First-principles data

B2CLuNi2 [I4/mmm, tetragonal]
functional: rev-vdW-DF2
remark: doubtful: it includes the strain energy of another functional's geometry
formation energy: -0.53 eV atom⁻¹